Computed values

- tetragonal Sr2NiO2Cl2 (space group No. 139): r2SCAN linear response, Monte Carlo antiferromagnetic ordering temperature T_N from linear-response exchange parameters 175 K
- hexagonal SrNi (space group No. 194): r2SCAN meta-GGA formation enthalpy 0.06 eV/atom
- URhPtGaSi (space group P4/nmm): r2SCAN meta-GGA formation enthalpy -0.94 eV/atom
- Sc3Pt3AlSi2 (space group P-62m): DFT (PBE) formation enthalpy -1.16 eV/atom